Simulation summary

Ge₂VF₈ (C2/m, No. 12) | r2SCANh | calculated maximum bandgap in the neighbourhood of the Fermi energy: 2.501 eV | calculated energy gap between occupied and unoccupied states: 2.501 eV | maximum atom-resolved spin moment: 0.840 μB
barium magnesium sulfide (BaMg₂S₃) (Immm, No. 71), (010) surface, 7.7 Å thick film | HSEsol | EA: 2.7 eV